Computed values

When triclinic ordered Mg₀.₅Zn₀.₅S₀.₇₅Se₀.₂₅ (P1) (67% unlike-species pairs, P1 ordering) is calculated with LAK (remark: doubtful: it includes the strain energy of another functional's geometry), the formation energy per atom is -1.33 eV per atom.
We ran SCAN on tetragonal KScF₄ (I4̄m2) and found that its formation energy per atom is -3.72 eV per atom.
When Al3N2P (P3m1) is calculated with GGA-PBE, the formation energy per atom is -0.84 eV per atom.
We ran DFT-LDA on cubic CrGa₄ (Im3̄m) and found that its formation energy per atom is -0.16 eV per atom.
We ran GGA-PBE on monoclinic Sr₂CdTeO₆ (C2/m) (remark: doubtful: it includes the strain energy of another functional's geometry) and found that its formation energy per atom is -1.93 eV per atom.
When orthorhombic TaSi (Cmmm) is calculated with MACE-MPA-0 (machine-learned potential), the formation energy per atom is -0.23 eV per atom.
We ran GGA-PBEsol on trigonal LiPOS (P3m1) and found that its formation energy per atom is -0.77 eV per atom.
We ran SevenNet-0 (machine-learned potential) on trigonal Cd₃SSeTe (P3m1) and found that its formation energy per atom is -0.41 eV per atom.